Calculated properties

Crystal, Case, Theory, Remark, Isotropic Ga-69 hyperfine coupling of the atom with the most spin (charge state 0) [MHz]
interstitial H near the interface of amorphous SiO2 on β-Ga2O3(-201), "5.2 Å into the β-Ga2O3 from interface 2, bonded to 1 O at charge +1, bonded to 2 Ga at charge -1", HSE, "one site in one model; the H stays a proton, with its electrons on the stack's own atoms; this method missed its lab check", 2227.4